Calculated properties

At the r²SCAN+rVV10 level, a free-standing 8-cation-layer (11-20) slab of hexagonal P-3m1 La2O3 (4 adsorbed H2O per face per 41 Å² surface unit cell, indices based on a 3.9 × 3.9 × 6.1 Å unit cell) (remark: the same calculation in HSE06 missed its lab check; some molecules are loosely bound and turn easily; sensitive to the arrangement of H; the k-mesh can miss a band edge) shows an IP (bulk VBM, higher-vacuum-level side) of 5.63 eV and an ionisation energy I from bulk Ev at the face with lower E_vac of 5.45 eV.

According to r2SCAN, interstitial O at the (11-21)[1-100] symmetric tilt grain boundary in hcp Ti (areal density of 1 O per 0.25 nm² of interface, extension normal to the interface at 0 K, in-plane cell vectors frozen, 36-site bicrystal, minimum width 5.1 Å, interfaces 13 Å apart, strain relative to the O-free bicrystal length, tensile stress positive) (remark: a lower structure of the boundary may exist; the cell's two boundaries interact; the boundary hardly binds this guest, so it's unlikely to reach this coverage) has a normal stress at 0% strain of -1.0 GPa, a normal stress at 3% strain of 4.4 GPa, a normal stress at 6% strain of 8.8 GPa and a normal stress at 9% strain of 12.0 GPa.

According to r²SCAN+rVV10, the ligand transfer F* + AlH(CH3)2 → H* + AlF(CH3)2, which hands H to a top Ga atom (originally bonded to 5 F) on GaF3(01-12) at its fivefold site (2.01 nm² cell) (remark: the saddle covers only a later part of the step; the saddle may be that of another motion) has a TS Bader partial charge on the reacting Ga atom of 1.89 e, a TS Bader partial charge on the reacting F atom of -0.78 e, a TS Bader partial charge on the reacting Al atom of 2.47 e and a TS Bader partial charge on the reacting H atom of -0.32 e.

According to HSE06, an O vacancy near the interface of SiO2 on Ge(001) (0.7 Å into the amorphous SiO2 from interface 2, at a site bonded to 1 Ge + 1 Si) (remark: one site in one model; this method missed its lab check) has a U_eff = E(q+1) + E(q−1) − 2E(q) at q = +1 of -1.35 eV.

At the r²SCAN+rVV10 on rescaled rev-vdW-DF2 geometries level, a substitutional Ir atom in the top layer of Ta(110) (remark: the same calculation in rev-vdW-DF2 missed its lab check on pure metals) shows a substitutional energy of Ir at the Ta site (μ_Ir and μ_Ta from the pure solids) of -1.84 eV and an impurity segregation energy, E(this site) − E(same site type 4.6 Å deep) of 0.23 eV.

According to HSE06+D3(BJ)//r²SCAN+rVV10, a 6-atom Sn cluster on α-cristobalite SiO2(101) with 2.4 OSiMe3 and 2.4 OH per nm² (unreacted with the surface) (remark: the same calculation in r2SCAN+rVV10 missed its lab check; may include a change of the surface itself; the flat form isn't level) has an energy change on going from the flat-lying to the heaped or upright form of -1.59 eV.

At the PBEsol ΔSCF on r²SCAN+rVV10 geometries level, a surface O atom (bonded to Ti; accepting an H bond from N, accepting 2 H bonds from O; 0.2 Å below the adsorbate-free surface's top heavy atom) beside reacted HNMe2 (turned into C2H8N (with H from the slab, with no bond to the surface)) on hydroxylated anatase TiO2(001) slab with 4.7 terminally bound OH per nm² of surface (surface coverage 0.78 nm⁻²) (remark: the real surface's full reconstruction is left out; other products may be lower) shows an O 1s core-level binding energy (CLBE, from the surface's pre-adsorption vacuum level, aligned to one measured peak) of 535.44 eV and an O 1s core-level shift with respect to the substrate line of -0.25 eV.

According to LAK ΔSCF on r²SCAN geometries, an O atom (neighbours Ga at 1.78 Å (which has 4 O), Zn at 1.88 Å (4 O), Zn at 1.97 Å (4 O)) in In-Ga-Zn oxide (amorphous, 2:1:3 metal atomic ratio) (no defects, quench #7) (remark: not checked against measurements; a learned potential made the glass) has a ΔEB(O 1s) with respect to the pristine-film O average of -0.23 eV.

At the RPBE//rev-vdW-DF2 level, W(C6H6)2 on Si-terminated tetragonal WSi2(112) (remark: the same calculation in rev-vdW-DF2 missed its lab check) shows a binding energy to the surface (negative if bound) of 0.08 eV.

At the PW6B95-D3(BJ)//ωB97X-D3(BJ) level, the gas-phase protolysis Ru(CH3)Cp(CO)2 + CH3OH → Ru(CH3O)(CH3)(CO)2 + CpH (remark: the same calculation in ωB97M-V missed its lab check on transition metals' reaction enthalpies) shows an enthalpy change of the reaction at 298 K of 173.4 kJ mol⁻¹.

According to rev-vdW-DF2, an ordered monolayer of the alcohol C18H38O (R-OH → RO* + ½ H2, R = octadecyl) on unmodified iridium (111) (remark: this kind of calculation missed its lab check) has a SAM packing density with the lowest energy per adsorbate (3.93 vs 4.49 vs 5.24) of 3.93 molecules/nm².

According to HSE06, Ni(i) in hafnium(IV) silicate (I41/amd, No. 141) (remark: a lower state may be missing; less sure for a partly filled d or f shell; the host's gap may be too narrow; this method missed its lab check) has a (+/2+) defect level above the top of the valence band of 3.41 eV, a (+/2+) defect level below the bottom of the conduction band of 3.83 eV, a (0/+) defect level above the top of the valence band of 5.12 eV, a (0/+) defect level below the bottom of the conduction band of 2.13 eV, a (2−/0) defect level above the top of the valence band of 6.06 eV and a (2−/0) defect level below the bottom of the conduction band of 1.18 eV.

At the CCSD(T)//ωB97X-D3(BJ) level, the exchange reaction SiF3CH3(g) + Al(CH3)3(g) → SiF2(CH3)2(g) + Al(CH3)2F(g) (remark: not checked against measurements) shows an enthalpy change of the reaction at 298 K of -47.5 kJ mol⁻¹.

According to HSE06, Ca(Sn) in rutile tin(IV) oxide (P42/mnm, No. 136) (μ_tot(q = 0) = 2 μB, μ_tot(q = -1) = 1 μB) (remark: the carrier changes its orbital on the way; from an extrapolated curve; such barriers missed their lab check, and real ones can be far lower) has a classical thermal barrier for electron capture from the 1D configuration-coordinate model, starting charge state 0 of 0.09 eV, a Marcus electron-capture barrier, q = 0 of 0.16 eV, a classical barrier for hole capture at charge state -1 (configuration-coordinate diagram) of 0.01 eV and a hole capture barrier from Marcus theory (initial charge state -1) of 0.01 eV.

At the r²SCAN+rVV10 level, one triplet O2 molecule in amorphous HfO2 (remark: not checked against measurements; a learned potential made the glass; the search can miss sites where the gas takes an electron or reacts; in some cells the gas is partly an ion, which semilocal DFT favours, or some of the gas's spin passes to the glass) shows a binding energy at the deepest site in the host (free gas as zero, negative if bound, median across 5 cells) of 1.04 eV and a ZPE-corrected solution energy at the most stable site (relative to the free gas, negative if bound, median of 5 cells) of 1.10 eV.

According to a mean-field microkinetic model on r²SCAN+rVV10//rev-vdW-DF2 (worse than guessing on published processes), thermal ALD of Ni2Si on Ni-terminated δ-Ni2Si(100) (axes b < a < c) from Ni(CO)4, then SiCl4, then H2 (doses: 10 Pa for 2 s then 100 Pa for 10 s then 100 Pa for 10 s, with 5 s purges) (remark: this model missed its lab check; growth from the precursor alone may be false; the model has no sink for the precursor's carbon, so any that stays limits growth; unlimited, CVD-like growth from an endless supply of gas, off the film's composition, with solid SiO2 favoured) has a net number of Ni atoms deposited per unit area per cycle at 100 °C of 680 atoms/nm² and a net number of Si atoms deposited per unit area per cycle at 100 °C of 0.026 atoms/nm².

According to CCSD(T) with measured sublimation enthalpies and rev-vdW-DF2's formation energy of the solid, the reaction TiCpCl3(g) + 7 SiH3Cl(g) → TiSi2(s) + 5 SiCl2(g) + 5/2 C2H2(g) + 21/2 H2(g) has a ΔH_rxn(298 K) of 12.00 eV.

At the ωB97M-V/SMD//B3LYP-D4 level, the first intermediate in the aqueous cleavage of the Ge-Ge bond of Ge(OH)2F-GeH3 (a cluster model of germanium) by F⁻ (3 further explicit waters, etchant at 1 mol/L, associative path; at this point: adduct) shows a Ge-Ge Wiberg bond order (bond to the leaving group) of 0.90, a charge of the central Ge in Knizia's intrinsic atomic orbital scheme of 1.37 e and an intrinsic atomic orbital (IAO) charge of the departing germanium of 0.27 e.

According to harmonic transition-state theory on r²SCAN+rVV10//rev-vdW-DF2, the surface step HCl_ads → Cl_ads + H_ads on NbSi2(10-12) (Si-terminated) with 13.7 F per nm² preadsorbed (slab area 1.53 × 10⁻¹⁴ cm² per cell) (remark: the same calculation in rev-vdW-DF2 missed its lab check on clean surfaces' barriers; the surface itself rearranges; the layer rearranges into a higher form than its reference, and a lower one may exist; may include a further rebuilding of the surface) has a log10 of the forward rate constant in s⁻¹ at 200 °C of 7.6, a log10 of the forward rate constant in s⁻¹ at 300 °C of 8.1, a log10 of the forward rate constant in s⁻¹ at 400 °C of 8.5 and a log10(k_rev/s⁻¹) at 300 °C, per site at unit coverages of -0.4.

According to r²SCAN+rVV10, the reaction O-Zr(NMe2)3* + O → O-Zr(NMe2)2(NMeCH2)* + OH (hydrogen abstraction by a radical; following O-H* + Zr(NMe2)4 → O-Zr(NMe2)3* + HNMe2; the grafted Zr is bonded to two O of the surface) on hydroxylated monoclinic ZrO2(-111), with 4.5 bridging OH per nm² (1.33 nm² cell) has a pre-reaction HOMO level of the slab relative to E_vac of -4.98 eV, a lowest unoccupied orbital energy of the unreacted slab on the vacuum scale of -1.84 eV, a vacuum-referenced highest occupied level of the reacted slab once any volatile product has desorbed of -3.21 eV and a slab LUMO energy relative to vacuum after the reaction step (any gaseous product removed) of -1.97 eV.

At the binary-encounter-Bethe (BEB) theory on G0W0 levels//ωB97X-D3(BJ) level, gaseous ScCp2H (name: bis(cyclopentadienyl)hydridoscandium) (remark: not checked against measurements) shows a total EI cross section (10 eV) of 1.01 Å², a total EI cross section (12 eV) of 2.84 Å², a total EI cross section (15 eV) of 6.15 Å², a total EI cross section (20 eV) of 12.2 Å², a total EI cross section (30 eV) of 20.8 Å² and a total EI cross section (50 eV) of 27.4 Å².

According to optB88-vdW on rev-vdW-DF2 geometries, an ordered monolayer of the carboxylic acid C9H18O2 (R-COOH → RCOO* + H*, R = octyl, H* on a surface anion) on pristine (10-10) surface of wurtzite ZnO (Γ = 3.98 molecules nm⁻², 2/cell) (remark: this kind of calculation missed its lab check; such changes were mostly too negative) has a surface-dipole contribution to the work function change on coating (vacuum-level step, no band bending) of -0.68 eV.

According to BEEF-vdW on rev-vdW-DF2 geometries, an ordered monolayer of the alcohol C8H18O (R-OH → RO* + H*, R = octyl, H* on a surface anion) on bare MgO(100) (3.25 molecules per nm², 2 per cell) (remark: this kind of calculation missed its lab check; such changes were mostly too negative; protons moved, so the layer isn't quite the equation's product) has a surface-dipole contribution to the work function change on coating (vacuum-level step, no band bending) of -0.06 eV.

At the LDA level, a parallel-stacked WSi2N4 bilayer on the sliding path from AbBcBbA BcCaCcB to AbBcBbA CaAbAaC stacking (layers pressed together at 4 GPa, registry given from bottom to top, anions as capital letters) (remark: the same calculation in r2SCAN+rVV10 missed its lab check) shows a shear domain wall thickness in the FK model of 4.97 nm.

At the r2SCAN level, an O atom (bonded to 4 Zn; 2.83 Å from the defect) at interstitial H (charge -1; as H on metal; nearest metals In at 1.8 Å, Zn at 1.9 Å, Zn at 2.5 Å, Zn at 3.0 Å and Zn at 3.0 Å) in In-Ga-Zn oxide (amorphous, 1:3:6 metal atomic ratio) (remark: not checked against measurements; a learned potential made the glass; usually not the lowest form at this charge; without the cell's charged background, about 0.2 eV higher per unit of positive charge; with the core hole its sign may differ) shows an initial-state oxygen 1s core-electron binding energy minus its mean value in the film without defects of -0.34 eV and a defect-induced initial-state shift in the O 1s binding energy of the same atom of 0.03 eV.

According to PBE0-D3(BJ)/SMD//B3LYP-D4, Si-O bond breaking by acid hydrolysis (H3O⁺, aqueous) in the Si(OSiH3)F2-OSiH3 cluster model of SiO2 (2 additional explicit waters, etchant concentration 1 mol/L, associative mechanism, alternative to the lowest-energy path located) (remark: this method missed its lab check; probably too high, as the hydronium must stay beside the bond) has a Gibbs energy of activation at 25 °C taken as the largest increase from the reactants or any preceding minimum of 84.1 kJ mol⁻¹.

According to PBEsol on r²SCAN geometries, a single Rh impurity atom in H-free SiOC glass with 9% C (charge state 0, averaged over the lowest-energy site in each cell) (remark: not checked against measurements; the glass is a bond-switching model) has a solution energy relative to bulk Rh of 2.92 eV and a solution energy relative to a free rhodium atom of -3.75 eV.

At the binary-encounter-Bethe (BEB) theory on G0W0 levels//ωB97X-D3(BJ) level, gaseous RuI2 (name: ruthenium diiodide) (remark: not checked against measurements) shows a σ_max (total electron-impact ionization) of 16.9 Å² and an electron energy at the peak of the ionisation cross section of 57 eV.

At the r²SCAN+rVV10 level, the etch step (*Si)3SiBr + H2O(g) + H2O(g) → (*Si)3Si(OH) + HBr(g) + H2O(g) (H2O replacing Br, with a second H2O as the proton's relay) on Br-covered Si(111) with one adatom bound to each topmost Si (simulation box with 1.15 nm² in-plane area) shows a change in outward dipole moment per cell after the reaction step and removal of any gaseous product, relative to the surface before the step of 0.03 e Å.

At the harmonic transition-state theory on rev-vdW-DF2 level, HCOOH* → CHOH* + O* on Rh(211) precovered with 5.6 Cl/nm² (slab area 1.07 × 10⁻¹⁴ cm² per cell) (remark: this method missed its lab check on clean surfaces' barriers; the barrier may be too high, as the path starts above the reactants' lowest state) shows a log10 of the forward rate constant in s⁻¹ at 200 °C of -4.7, a log10 of the forward rate constant in s⁻¹ at 300 °C of -1.8, a log10 of the forward rate constant in s⁻¹ at 400 °C of 0.2, a log10(k_rev/s⁻¹) at 300 °C, per site at unit coverages of 5.4 and a log10 of the reactive sticking probability at 300 °C, assuming no blocking by the layer of -13.8.

According to rev-vdW-DF2, a 3-layer stack of α-In2Se3 (fourfold side down) in AbBcA CaAbC BcCaB stacking (sites lettered from the bottom, anions in capitals) (remark: not checked against measurements; rough, as the gap is nearly or fully closed; sensitive to the choice of valence shells) has an interlayer binding energy per van der Waals gap of 17.12 meV/Å².

According to r²SCAN+rVV10, the ligand transfer F* + AlH(CH3)2 → H* + AlF(CH3)2, which hands H to a top Al atom (originally bonded to 5 F) on amorphous-phase AlF3 (periodic surface cell, 1.39 nm² in area) (remark: not checked against measurements; one site of one small amorphous model) has a binding energy of the reactant on the surface before reaction (negative if bound) of -2.00 eV, an energy change of reaction, separated reactants to products after desorption of -0.14 eV, an energy of the adsorbed product state with respect to the separated reactants of -1.46 eV and an E_des of the gaseous product of 1.32 eV.